Simulation summary

Compound & Space group & System & Theory & Result \\
\hline
BeCdHgSe$_3$ & P3m1 & - & DFT (PBEsol) & calculated minimum direct energy gap 0.209 eV \\
Mg$_4$Se$_3$Te & R3m & neutral vacancy on the Se sublattice (site 2 of 3), -3% biaxial strain in the (0001) plane of the ordered structure, 32-atom supercell & DFT (PBE) & average displacement of first-nearest-neighbor atoms away from the defect site -0.229 angstrom; maximum host-atom displacement 0.331 angstrom \\
In2Ge2O7 & Fd-3m & - & DFT (PBE) & enthalpy of formation -1.57 eV atom⁻¹ \\
PtCoO2 & R-3m & (11-20) surface, 8.4 Å film & LDA+U & vacuum work function 5.10 eV \\